DFT results

When a single Cu adatom on Ru(0001) with Ag in a quarter of its top layer is calculated with PBEsol (remark: the added element's arrangement is assumed), the adatom–Ru bond length (shortest) at the lowest-barrier diffusion transition state is 2.34 Å, the height h at the TS of the most favorable hop, above the top atom of the clean surface is 1.73 Å, the q_Bader at the saddle point of the easiest hop is 0.10 e and the size of the adatom's Hirshfeld spin moment at the activated state of the easiest hop is 0.00 μB.